Simulation summary

According to r2SCAN on HSE06 geometries, the H_i-Sc_Hf associate in monoclinic hafnium oxide [P2_1/c, no. 14] (charge +1, spin 1/2, about C1 symmetry, nucleus: O with 1 H at 1.84 Å, 2 Hf at 2.05 to 2.18 Å and 1 Sc at 2.11 Å, 2.69 Å from the atom with the most spin) has a CQ(¹⁷O) of -1.43 MHz and an atomic spin population (Voronoi partitioning) of 0.098 electrons.
According to r2SCAN on HSE06 geometries, the F_O-Cl_O associate in alpha-alumina (charge -1, spin 1/2, about C1 symmetry, nucleus: O with 4 Al at 1.79 to 2.02 Å, 2.67 Å from the atom with the most spin) (remark: this charge is never the stable one) has a CQ(¹⁷O) of 2.41 MHz and an atomic spin population (Voronoi partitioning) of 0.081 electrons.